{"formula": "Ga4In4Zn5S17", "sg": "I-4", "xc": "DD-RSH-CAM with spin-orbit coupling", "calculated bandgap [eV]": 3.42}
{"formula": "orthorhombic ZnSiN2", "case": "Ge dopant on a N site", "xc": "the study of a defect (r²SCAN+rVV10, against HSE06's band edges)", "energy of formation of the defect with the Fermi energy at the gap centre, in the growth limit that favours it [eV]": 5.94}
{"formula": "Co3W2Ge", "sg": "P63/mmc", "xc": "DFT-PBEsol", "bulk modulus [GPa]": 299}
{"formula": "Nb3MgS6", "sg": "P63/mcm", "xc": "r²SCAN+rVV10", "total magnetic moment per atom [Bohr magnetons per atom]": 0.00}
{"formula": "PdAgF6", "sg": "P-1", "xc": "hybrid DFT (HSE06)", "calculated lowest direct bandgap [eV]": 2.37}
{"formula": "Ti2GaAl", "sg": "P4/mmm", "case": "slab: large", "xc": "DFT (r2SCAN)", "remark": "−2.26 eV on another face", "energy of adsorption of OH (r²SCAN meta-GGA) [eV]": -1.39}
{"formula": "Ho2MgHfO6", "sg": "P21/c", "xc": "DFT (r2SCAN)", "remark": "4f moments left out", "total magnetic moment per atom [Bohr magnetons per atom]": 0.00}
{"formula": "Hg2CaSrO4", "sg": "R-3m", "xc": "DFT (r2SCAN)", "cell volume per atom [Å3/atom]": 18.7}
{"formula": "BeCdZn2P8", "sg": "C2", "xc": "r²SCAN+rVV10", "cell volume per atom [Å3/atom]": 19.5}
{"formula": "PtZrB (0001) surface", "sg": "P-3m1", "xc": "DFT (r2SCAN)", "surface energy [J/m^2]": 0.99}
{"formula": "Ti2Bi2NaKO8", "sg": "P21", "xc": "r²SCAN+rVV10", "minimum splitting between the top two valence bands near the VBM [eV]": 0.00, "lowest hole effective mass in any crystal direction [mₑ]": 1.98, "energy separation between the VBM and the opposite-spin valence band edge [eV]": 0.00, "separation ΔE between the top valence band and the next lower band at the hole band edge [eV]": 0.00}
{"formula": "Lu2Cu3O7", "sg": "Pnnm", "xc": "DFT (r2SCAN)", "crystal density [g/cm3]": 7.78, "formation energy ΔEcp relative to the most competing phases [meV/atom]": 88, "cohesive energy (E_coh) [eV per atom]": 5.32, "density of states at the Fermi level [per eV per atom]": 0.18}
{"formula": "Zn2ScTe4", "sg": "C2/m", "xc": "r²SCAN+rVV10", "total magnetic moment per atom [Bohr magnetons per atom]": 0.00}
{"formula": "Ir2HgSe4 (110) surface", "sg": "Fd-3m", "xc": "DFT (r2SCAN)", "remark": "may be polar", "surface energy [J/m^2]": 0.88}
{"formula": "La4PoTe5", "sg": "Pmc21", "xc": "hybrid DFT (HSE06)", "calculated bandgap [eV]": 0.54}
{"formula": "In5Al3Te12", "sg": "P1", "xc": "r²SCAN+rVV10", "bulk modulus [GPa]": 26}